compound; system; method; remark; result
zinc-blende boron phosphide; Si_B center; DD-RSH-CAM; this charge state isn't settled; "nearest-neighbor Si-P distance (charge state +1) 2.15 Å; off-centre displacement of the Si atom at charge +1 0.02 Å; nearest-neighbor Si-P distance (charge state 0) 2.14 Å; off-centre displacement of the Si atom at charge 0 0.00 Å"
B3 aluminum phosphide; Siᵢ center; hybrid DFT (HSE06); the guest may have taken a host atom's site; nearest-neighbor Si-P distance (charge state +4) 2.26 Å